Calculated properties

With optB88-vdW, we obtain for Ta2TiC3 in Immm, orthorhombic a mean density of states in a window of roughly ±0.4 eV centred on E_F of 0.310 states/eV per atom. With PBE, we obtain for Mn2CoCuSb2 in P-4m2, tetragonal a mean density of states in a window of roughly ±0.4 eV centred on E_F of 0.336 states/eV per atom, a spin polarization ratio near the Fermi energy of 60.34 % and a largest on-site spin moment of 3.516 μB. Calculations on IrPt3GeSi3 in Pm, monoclinic with revPBE yield a mean density of states in a window of roughly ±0.4 eV centred on E_F of 0.244 states/eV per atom. Calculations on PtPd5Si3 in Cm, monoclinic with RPBE yield a mean density of states in a window of roughly ±0.4 eV centred on E_F of 0.209 states/eV per atom. Calculations on a neutral palladium monovacancy (next to 2 Li and 10 Pd) in LiPd7 in Fm-3m, cubic (periodic cell with 32 atoms) with optB88-vdW (remark: doubtful) yield a mean density of states in a window of roughly ±0.4 eV centred on E_F of 1.143 states/eV per atom. Calculations on a neutral sulfur-on-selenium antisite defect (next to 3 Ta) in TaMoS2Se2 in P3m1, trigonal (periodic cell with 24 atoms) with vdW-DF-cx yield a mean density of states in a window of roughly ±0.4 eV centred on E_F of 0.354 states/eV per atom. With AM05, we obtain for Hf6CN5 in C2/m, monoclinic a mean density of states in a window of roughly ±0.4 eV centred on E_F of 0.255 states/eV per atom. With PBE, we obtain for TiTaGe2Si2 in C2 a mean density of states in a window of roughly ±0.4 eV centred on E_F of 0.307 states/eV per atom. With vdW-DF-cx, we obtain for HfReSi in P31m, trigonal a mean density of states in a window of roughly ±0.4 eV centred on E_F of 0.284 states/eV per atom. With PBEsol, we obtain for ordered Ba0.5Sr0.5Pb3 in Fm-3m, cubic a mean density of states in a window of roughly ±0.4 eV centred on E_F of 0.425 states/eV per atom. Calculations on MnCoAlSi in F-43m, cubic with r²SCAN (remark: doubtful) yield a mean density of states in a window of roughly ±0.4 eV centred on E_F of 0.595 states/eV per atom. Calculations on NbWSe4 in P-6m2, hexagonal with rev-vdW-DF2 yield a mean density of states in a window of roughly ±0.4 eV centred on E_F of 0.408 states/eV per atom. Calculations on a chlorine substitutional on tellurium (site 1 of 2) in scandium monotelluride in P63/mmc, hexagonal (doped with 6.25% chlorine) with PBE yield a mean density of states in a window of roughly ±0.4 eV centred on E_F of 0.692 states/eV per atom. Calculations on alpha-Sn in Fd-3m with r²SCAN yield a mean density of states in a window of roughly ±0.4 eV centred on E_F of 0.053 states/eV per atom, a G_VRH of 25.32 GPa, a Young's modulus E in the Hill approximation of 63.62 GPa, an elastic modulus C11 of 67.48 GPa, an elastic modulus C12 of 31.55 GPa and an elastic modulus C44 of 31.86 GPa. In experiments on it, the C11 is 69 GPa (semiconducting form), the C12 is 29 GPa (diamond) and the C44 is 36 GPa (gray tin (α), single crystal). In experiments on Sn (tetragonal (white tin), I41/amd), the Young's modulus is 53 GPa. In experiments on Sn (tetragonal, I41/amd), the shear modulus is 20.4 GPa (polycrystal). With AM05, we obtain for Ti2HfCN2 in P-3m1, trigonal a mean density of states in a window of roughly ±0.4 eV centred on E_F of 0.321 states/eV per atom. With TPSS, we obtain for a neutral silicon-on-cobalt antisite defect in fluorite-type cobalt disilicide in Fm-3m, cubic (periodic cell with 24 atoms) a mean density of states in a window of roughly ±0.4 eV centred on E_F of 0.239 states/eV per atom. With PBE, we obtain for a neutral Mo interstitial in Mo3ReS6Se2 in Cm (24-atom cell) (remark: doubtful: the cells may differ in a second way, such as a distortion that only some of them made, so their differences needn't come from the stated change) a mean density of states in a window of roughly ±0.4 eV centred on E_F of 0.350 states/eV per atom. Calculations on an arsenic substitutional on tin (next to 3 Si and 1 Sn) in ordered Si0.5Sn0.5 in P3m1, trigonal (1 of 12 replaced) with optB88-vdW yield a mean density of states in a window of roughly ±0.4 eV centred on E_F of 0.232 states/eV per atom. With WC, we obtain for Pt substituting for Cu (8-fold site) in CoCu3Al2 in R-3m (16.7% Pt) a mean density of states in a window of roughly ±0.4 eV centred on E_F of 0.732 states/eV per atom, a spin polarization ratio near the Fermi energy of -23.87 %, a net spin magnetic moment per cell of 1.245 μB and a largest on-site spin moment of 0.593 μB. With PBEsol, we obtain for L21 VCo2Sn (remark: doubtful) a mean density of states in a window of roughly ±0.4 eV centred on E_F of 0.915 states/eV per atom and a spin polarization ratio near the Fermi energy of 46.35 %. With rev-vdW-DF2, we obtain for an iodine substitutional on selenium (site 1 of 4) in ordered W0.5Mo0.5SeTe in Pm, monoclinic (doped with 12.5% iodine) (remark: doubtful: the average over energy may be far from the value at the Fermi level itself, and can even change the other way) a mean density of states in a window of roughly ±0.4 eV centred on E_F of 0.318 states/eV per atom. With SCAN, we obtain for a copper substitutional on ruthenium in LaRu2P2 in I4/mmm, tetragonal (1 of 10 replaced) a mean density of states in a window of roughly ±0.4 eV centred on E_F of 0.508 states/eV per atom. Calculations on PbSi2Ge3 in Cm, monoclinic with LDA yield a mean density of states in a window of roughly ±0.4 eV centred on E_F of 0.104 states/eV per atom. Calculations on a zirconium substitutional on titanium in TiTaRu2 in P4/mmm, tetragonal (1 of 8 replaced) with PBEsol yield a mean density of states in a window of roughly ±0.4 eV centred on E_F of 0.961 states/eV per atom. With WC, we obtain for W3AlC2 in P63/mmc a mean density of states in a window of roughly ±0.4 eV centred on E_F of 0.625 states/eV per atom. Calculations on Hf2ZrNbN4 in Cmmm, orthorhombic with r²SCAN yield a mean density of states in a window of roughly ±0.4 eV centred on E_F of 0.346 states/eV per atom. Calculations on O substituting for N in Hf2CN in P4/mmm (1 in 8) with PBEsol yield a mean density of states in a window of roughly ±0.4 eV centred on E_F of 0.231 states/eV per atom. Calculations on zinc-blende manganese mononitride with LDA yield a mean density of states in a window of roughly ±0.4 eV centred on E_F of 0.916 states/eV per atom. Calculations on a two-dimensional structure of ordered YCI0.25Br0.75 with PBEsol yield a mean density of states in a window of roughly ±0.4 eV centred on E_F of 0.245 states/eV per atom and an alloy formation energy referenced to the corresponding YCI and YCBr sheets of 1.183 meV per atom. Calculations on a cobalt substitutional on chromium (next to 12 Cr and 2 P) in Cr3P in I-4, tetragonal (doped with 4.17% cobalt) with PW91 yield a mean density of states in a window of roughly ±0.4 eV centred on E_F of 1.028 states/eV per atom. With PBE, we obtain for TiMo3CN3 in P3m1, trigonal a mean density of states in a window of roughly ±0.4 eV centred on E_F of 0.457 states/eV per atom. Calculations on an indium substitutional on cadmium (next to 6 Se) in ordered CdSe0.75S0.25 in Pm-3m, cubic (doped with 12.5% indium) with r²SCAN (remark: doubtful) yield a mean density of states in a window of roughly ±0.4 eV centred on E_F of 0.088 states/eV per atom.